Calculated properties

r2SCAN predicts that the (112) facet of Cu4FeS4 (I-42m) has a γ_surf of 0.51 J m-2. r2SCAN gives TaGa2Ge2 (Pmma) a ρ of 8.70 g/cm3, an energy above the lowest-energy combination of other phases of 74 meV atom⁻¹, a cohesive energy of 4.36 eV atom⁻¹ and a DOS at the Fermi level of 0.20 per eV per atom.